DFT results

Q: What does HSE06 give for a Ga vacancy near the interface of SiO2 on the polar faces of Al0.25Ga0.75N (5.8 Å into the Al0.25Ga0.75N from interface 1, the metal face, (0001), of Al0.25Ga0.75N against SiO2, at a site bonded to 4 N) (remark: one site in one model; a metastable level; a broken-symmetry spin state; this method missed its lab check)?
A: The +1/0 CTL relative to the Al$_{0.25}$Ga$_{0.75}$N VBM is 0.89 eV, the conduction band minimum of Al$_{0.25}$Ga$_{0.75}$N minus the (+1/0) charge transition level is 2.83 eV, the (+1/0) charge transition level above the VBM of amorphous SiO$_{2}$ is 1.78 eV and the thermodynamic transition level (+1/0), energy below the conduction band minimum of amorphous SiO$_{2}$ is 5.69 eV.

Task: estimate the HISS result for a near-interface interstitial O atom in the Al$_{2}$O$_{3}$-on-Al$_{0.25}$Ga$_{0.75}$N(0001) stack (5.9 Å into the Al0.25Ga0.75N from interface 1, the Ga face, (0001), of Al0.25Ga0.75N against Al2O3, bonded to 1 Al + 3 Ga at charge +2, bonded to 1 Al + 2 Ga at charge -2) (remark: one site in one model; its depth differs with its charge; the same calculation in HSE06 missed its lab check).
Answer: 0/-2 CTL relative to the Al$_{0.25}$Ga$_{0.75}$N VBM 3.52 eV

Task: estimate the TASK result for interstitial H near the interface of Si3N4 on the polar faces of Al0.25Ga0.75N (5.8 Å into the Al0.25Ga0.75N from interface 2, the N face, (000-1), of Al0.25Ga0.75N against Si3N4, bonded to 1 N at charge +1, bonded to 3 Al at charge -1) (remark: one site in one model; its depth differs with its charge; the same calculation in HSE06 missed its lab check).
Answer: +1/-1 CTL relative to the Al$_{0.25}$Ga$_{0.75}$N VBM 2.75 eV